Simulation summary

Crystal, Case, Theory, Remark, Bond length d(F-N) [Å], Height above the topmost non-hydrogen atom of the adsorbate-free surface [Å]
clean In0.5Ga0.5As(110), "F atom (in F2N; bonded to N; one of 2 alike) of reacted NF3 (split into F2N (on As) and F (on Ga and In)), 0.69 nm⁻² coverage", r²SCAN+rVV10, the alloy is an ordered stand-in; other products may be lower, 1.41, 3.0